Q: What does r2SCAN molecular dynamics give for the recoil ejection of SiF from the surface of F-modified H-Si(111) (originally one H on each top Si, 5.2 F/nm² in place of H) (one run with SiF recoiling as a unit at an initial 7.459 eV along the outward normal, bound to the surface by 3 Si–Si bonds, its Si starting 1.62 Å below the uppermost atom, 1.15 nm² supercell at 0 K)?
A: The largest displacement of any substrate atom when the SiF fragment breaks free of the surface is 0.19 Å.